First-principles data

## rhombohedral lanthanum cerium actinium nitride LaCe3Ac4N8 (R-3m, no. 166)
DFT-r2SCAN results
average QTAIM atomic volume of La: 19.7 Å^3
average QTAIM atomic volume of Ce: 18.5 Å^3
average QTAIM atomic volume of Ac: 23.1 Å^3
average QTAIM atomic volume of N: 16.6 Å^3

## tetragonal yttrium cobalt ruthenium silicide Y2CoRuSi2 (P-4m2, no. 115)
DFT-r2SCAN results
principal component of the electric field gradient at the ruthenium site: 2.17 ×10²¹ V/m²
Ru quadrupolar asymmetry parameter ηQ: 0.00
Ru quadrupolar coupling constant CQ (absolute value): 24.2 MHz
position of the highest-frequency peak in the ruthenium NQR spectrum: 7.26 MHz
principal component of the electric field gradient at the silicon site: -0.83 ×10²¹ V/m²
Si quadrupolar asymmetry parameter ηQ: 0.53

## orthorhombic MgSn2 intermetallic (Fddd, no. 70)
DFT-r2SCAN results
unscreened Drude plasma frequency ħω_p: 7.12 eV
minimum Drude plasma frequency over polarization directions: 6.16 eV
lowest plasmon energy: 13.20 eV
LSPR quality factor −ε′/ε″ (λ = 633 nm): 0.89
solar absorptance of an opaque sample: 18 %
daylight transmittance of a 10 nm film: 10 %

## trigonal Hf3Pd4In2 intermetallic (P-3m1, no. 164)
DFT-r2SCAN results
average QTAIM atomic volume of Hf: 14.8 Å^3
average QTAIM atomic volume of Pd: 20.2 Å^3
average QTAIM atomic volume of In: 18.6 Å^3